First-principles data

compound, symmetry, system, measured, functional, remark, result
MgCd2O3, Cmc2_1, temperature: 300 K, -, r²SCAN, -, lattice contribution to the thermal conductivity 8.8 W/m-K; phonon thermal conductivity of the isotopically pure crystal 9.1 W/m-K; phonon thermal conductivity κ_ph in grains of size 100 nm 4.9 W/m-K; lattice thermal diffusivity 3.8 mm²/s; C_V/V 2.30 MJ/(m³ K); anharmonic phonon linewidth as a percentage of phonon frequency (weighted by heat capacity) 1.3
Hf3O3N2, Cm, temperature: 300 K, -, r²SCAN, -, a-axis lattice thermal conductivity 11 W/m-K; LTC along the b-axis 16 W/m-K; lattice thermal conductivity along the c axis 17 W/m-K
LaAs2P3, P2_1/m, temperature: 600 K, -, r²SCAN, -, a-axis lattice thermal conductivity 0.74 W/m-K; LTC along the b-axis 1.5 W/m-K; lattice thermal conductivity along the c axis 1.4 W/m-K
sodium thioarsenite, P2_13, temperature: 300 K, -, r²SCAN, -, lattice contribution to the thermal conductivity 0.64 W/m-K; phonon thermal conductivity of the isotopically pure crystal 0.65 W/m-K; phonon thermal conductivity κ_ph in grains of size 100 nm 0.60 W/m-K; lattice thermal diffusivity 0.37 mm²/s; C_V/V 1.74 MJ/(m³ K); anharmonic phonon linewidth as a percentage of phonon frequency (weighted by heat capacity) 6.7
beta-cobalt tetraborate, -, temperature: 300 K, -, r²SCAN+U, -, a-axis lattice thermal conductivity 20 W/m-K; LTC along the b-axis 22 W/m-K; lattice thermal conductivity along the c axis 24 W/m-K
Al2BiAs, I-42d, temperature: 600 K, -, r²SCAN+rVV10, -, a-axis lattice thermal conductivity 8.6 W/m-K; LTC along the b-axis 8.6 W/m-K; lattice thermal conductivity along the c axis 7.5 W/m-K
indium monosulfide, R3m, temperature: 300 K, -, r²SCAN+rVV10, -, a-axis lattice thermal conductivity 16 W/m-K; LTC along the b-axis 16 W/m-K; lattice thermal conductivity along the c axis 2.1 W/m-K
Ca2Bi, I4/mmm, temperature: 600 K, -, r²SCAN+rVV10, -, lattice contribution to the thermal conductivity 1.5 W/m-K; phonon thermal conductivity of the isotopically pure crystal 1.5 W/m-K; phonon thermal conductivity κ_ph in grains of size 100 nm 1.1 W/m-K; lattice thermal diffusivity 1.2 mm²/s; C_V/V 1.26 MJ/(m³ K); anharmonic phonon linewidth as a percentage of phonon frequency (weighted by heat capacity) 5.2
CsGdZnSe3, Cmcm, temperature: 300 K, -, r²SCAN+rVV10, -, lattice contribution to the thermal conductivity 1.5 W/m-K; phonon thermal conductivity of the isotopically pure crystal 1.5 W/m-K; phonon thermal conductivity κ_ph in grains of size 100 nm 1.2 W/m-K; lattice thermal diffusivity 1.1 mm²/s; C_V/V 1.33 MJ/(m³ K); anharmonic phonon linewidth as a percentage of phonon frequency (weighted by heat capacity) 2.0
Mg2CrN3, Cmc2_1, temperature: 600 K, -, r²SCAN, -, a-axis lattice thermal conductivity 11 W/m-K; LTC along the b-axis 12 W/m-K; lattice thermal conductivity along the c axis 13 W/m-K
Ca2MnSbO6, P-1, temperature: 600 K, -, r²SCAN+U, -, a-axis lattice thermal conductivity 2.9 W/m-K; LTC along the b-axis 2.7 W/m-K; lattice thermal conductivity along the c axis 3.3 W/m-K
Ba4CoNbO8, Cmmm, temperature: 600 K, -, r²SCAN+U, -, a-axis lattice thermal conductivity 2.4 W/m-K; LTC along the b-axis 2.0 W/m-K; lattice thermal conductivity along the c axis 2.3 W/m-K
Sr9Cu2Zn4O14, C2/m, temperature: 300 K, -, r²SCAN, -, a-axis lattice thermal conductivity 3.0 W/m-K; LTC along the b-axis 4.5 W/m-K; lattice thermal conductivity along the c axis 2.5 W/m-K
Mg3Sn, P63/mmc, at 300 K, -, r²SCAN, "metallic, and in good metals electrons carry most of the heat; the lattice part leaves out scattering by electrons, so may be too high", a-axis lattice thermal conductivity 1.7 W/m-K; LTC along the b-axis 1.7 W/m-K; lattice thermal conductivity along the c axis 1.9 W/m-K
Sc4N2S3, C2/m, temperature: 600 K, -, r²SCAN, -, a-axis lattice thermal conductivity 3.6 W/m-K; LTC along the b-axis 6.0 W/m-K; lattice thermal conductivity along the c axis 3.7 W/m-K
ScV(PO4)2, C2/m, at 600 K, -, r²SCAN+U, -, a-axis lattice thermal conductivity 4.9 W/m-K; LTC along the b-axis 7.6 W/m-K; lattice thermal conductivity along the c axis 5.6 W/m-K
CrMoF6, R-3, temperature: 300 K, -, r²SCAN+U, -, a-axis lattice thermal conductivity 9.8 W/m-K; LTC along the b-axis 9.8 W/m-K; lattice thermal conductivity along the c axis 14 W/m-K
GdFeO3-type YTiO3, -, temperature: 300 K, -, r²SCAN+U, -, lattice contribution to the thermal conductivity 6.0 W/m-K; phonon thermal conductivity of the isotopically pure crystal 6.0 W/m-K; phonon thermal conductivity κ_ph in grains of size 100 nm 4.3 W/m-K; lattice thermal diffusivity 2.1 mm²/s; C_V/V 2.82 MJ/(m³ K); anharmonic phonon linewidth as a percentage of phonon frequency (weighted by heat capacity) 2.0
Ni, Fm-3m, at 600 K, -, r²SCAN, "metallic, and in good metals electrons carry most of the heat; by PBEsol, their part is 430 W/(m K) at 300 K; the lattice part leaves out scattering by electrons, so may be too high", lattice contribution to the thermal conductivity 18 W/m-K; phonon thermal conductivity of the isotopically pure crystal 19 W/m-K; phonon thermal conductivity κ_ph in grains of size 100 nm 15 W/m-K; lattice thermal diffusivity 4.6 mm²/s; C_V/V 3.85 MJ/(m³ K); anharmonic phonon linewidth as a percentage of phonon frequency (weighted by heat capacity) 1.4
beta-CeZnPO, -, temperature: 600 K, -, r²SCAN, -, lattice contribution to the thermal conductivity 3.6 W/m-K; phonon thermal conductivity of the isotopically pure crystal 3.7 W/m-K; phonon thermal conductivity κ_ph in grains of size 100 nm 2.5 W/m-K; lattice thermal diffusivity 1.6 mm²/s; C_V/V 2.25 MJ/(m³ K); anharmonic phonon linewidth as a percentage of phonon frequency (weighted by heat capacity) 5.4
AlB2-type CrB2, P6/mmm, at 300 K, "thermal conductivity 22.3 W/(m K) (AlB2 type), thermal conductivity 20.5 W/(m K) (hexagonal, ceramic, 298 K)", r²SCAN, "metallic, and in good metals electrons carry most of the heat; the lattice part leaves out scattering by electrons, so may be too high", a-axis lattice thermal conductivity 85 W/m-K; LTC along the b-axis 85 W/m-K; lattice thermal conductivity along the c axis 74 W/m-K
Mn2GeSe4, I-42m, temperature: 300 K, -, r²SCAN+rVV10, -, lattice contribution to the thermal conductivity 3.6 W/m-K; phonon thermal conductivity of the isotopically pure crystal 3.7 W/m-K; phonon thermal conductivity κ_ph in grains of size 100 nm 2.3 W/m-K; lattice thermal diffusivity 2.4 mm²/s; C_V/V 1.53 MJ/(m³ K); anharmonic phonon linewidth as a percentage of phonon frequency (weighted by heat capacity) 1.5
LaBS3, Pna2_1, temperature: 300 K, -, r²SCAN, -, lattice contribution to the thermal conductivity 1.6 W/m-K; phonon thermal conductivity of the isotopically pure crystal 1.6 W/m-K; phonon thermal conductivity κ_ph in grains of size 100 nm 1.2 W/m-K; lattice thermal diffusivity 1.0 mm²/s; C_V/V 1.60 MJ/(m³ K); anharmonic phonon linewidth as a percentage of phonon frequency (weighted by heat capacity) 2.2
tantalum pentoxide, Pmmn, temperature: 300 K, "Ta2O5 (phase not stated): thermal conductivity 0.12 W/(m K) (cross-plane, 0.5-2.0 um sputtered film on silicon), thermal conductivity 0.2 W/(m K) (thin film coating, photothermal displacement)", r²SCAN, -, a-axis lattice thermal conductivity 10 W/m-K; LTC along the b-axis 4.8 W/m-K; lattice thermal conductivity along the c axis 18 W/m-K
AgCuPO4, P2_1/c, temperature: 300 K, -, r²SCAN, -, lattice contribution to the thermal conductivity 1.2 W/m-K; phonon thermal conductivity of the isotopically pure crystal 1.2 W/m-K; phonon thermal conductivity κ_ph in grains of size 100 nm 1.1 W/m-K; lattice thermal diffusivity 0.46 mm²/s; C_V/V 2.55 MJ/(m³ K); anharmonic phonon linewidth as a percentage of phonon frequency (weighted by heat capacity) 5.3
SrCaGaGeN, P2_1/m, temperature: 300 K, -, r²SCAN, -, a-axis lattice thermal conductivity 3.6 W/m-K; LTC along the b-axis 4.9 W/m-K; lattice thermal conductivity along the c axis 2.5 W/m-K
Zn2InTaN4, Pmn2_1, temperature: 600 K, -, r²SCAN, -, lattice contribution to the thermal conductivity 14 W/m-K; phonon thermal conductivity of the isotopically pure crystal 15 W/m-K; phonon thermal conductivity κ_ph in grains of size 100 nm 7.9 W/m-K; lattice thermal diffusivity 5.0 mm²/s; C_V/V 2.89 MJ/(m³ K); anharmonic phonon linewidth as a percentage of phonon frequency (weighted by heat capacity) 1.4
CuAl2Si2O7F2, Pnma, at 600 K, -, r²SCAN, -, lattice contribution to the thermal conductivity 6.3 W/m-K; phonon thermal conductivity of the isotopically pure crystal 6.4 W/m-K; phonon thermal conductivity κ_ph in grains of size 100 nm 4.7 W/m-K; lattice thermal diffusivity 1.8 mm²/s; C_V/V 3.42 MJ/(m³ K); anharmonic phonon linewidth as a percentage of phonon frequency (weighted by heat capacity) 1.9
Ga2GeTe, I-42d, temperature: 600 K, -, r²SCAN+rVV10, -, lattice contribution to the thermal conductivity 4.8 W/m-K; phonon thermal conductivity of the isotopically pure crystal 4.9 W/m-K; phonon thermal conductivity κ_ph in grains of size 100 nm 3.0 W/m-K; lattice thermal diffusivity 3.1 mm²/s; C_V/V 1.56 MJ/(m³ K); anharmonic phonon linewidth as a percentage of phonon frequency (weighted by heat capacity) 2.2
AgCr2Se4, Fd-3m, at 300 K, -, r²SCAN, "metallic, and in good metals electrons carry most of the heat; the lattice part leaves out scattering by electrons, so may be too high", lattice contribution to the thermal conductivity 5.0 W/m-K; phonon thermal conductivity of the isotopically pure crystal 5.0 W/m-K; phonon thermal conductivity κ_ph in grains of size 100 nm 2.8 W/m-K; lattice thermal diffusivity 2.7 mm²/s; C_V/V 1.81 MJ/(m³ K); anharmonic phonon linewidth as a percentage of phonon frequency (weighted by heat capacity) 1.2
Cs3Ta(O2)4, I-42m, at 300 K, -, r²SCAN, -, lattice contribution to the thermal conductivity 0.72 W/m-K; phonon thermal conductivity of the isotopically pure crystal 0.72 W/m-K; phonon thermal conductivity κ_ph in grains of size 100 nm 0.66 W/m-K; lattice thermal diffusivity 0.41 mm²/s; C_V/V 1.75 MJ/(m³ K); anharmonic phonon linewidth as a percentage of phonon frequency (weighted by heat capacity) 6.8
CaCuAs, P6_3/mmc, temperature: 300 K, -, r²SCAN, -, a-axis lattice thermal conductivity 6.5 W/m-K; LTC along the b-axis 6.5 W/m-K; lattice thermal conductivity along the c axis 3.4 W/m-K